Calculated properties

- LaRhAuGa₂ [P4/nmm]: r2SCAN gold 5d occupation number per atom 9.6, band center ε_5d − EF of occupied Au states -4.96 eV, gallium 4s occupation number per atom 1.2, band center ε_4s − EF of occupied Ga states -6.63 eV, gallium 4p occupation number per atom 2.1, band center ε_4p − EF of occupied Ga states -2.88 eV
- MnRhIr₂ [I4̄m2]: r2SCAN manganese 3d occupation number per atom 5.5, band center ε_3d − EF of occupied Mn states -3.01 eV, rhodium 4d occupation number per atom 8.2, band center ε_4d − EF of occupied Rh states -3.16 eV, iridium 5d occupation number per atom 7.9, band center ε_5d − EF of occupied Ir states -3.54 eV
- ZnMoTeO₆ [P2₁2₁2]: r2SCAN+rVV10 tellurium 5p occupation number per atom 1.8, barycentre of the filled part of the Te 5p band referenced to the valence band edge Ev -4.21 eV, oxygen 2p occupation number per atom 4.9, barycentre of the filled part of the O 2p band referenced to the valence band edge Ev -2.70 eV
- Rh₄IrPd [P4/mmm]: r2SCAN rhodium 4d occupation number per atom 8.1, band center ε_4d − EF of occupied Rh states -3.06 eV, iridium 5d occupation number per atom 7.8, band center ε_5d − EF of occupied Ir states -3.75 eV, palladium 4d occupation number per atom 9.2, band center ε_4d − EF of occupied Pd states -3.17 eV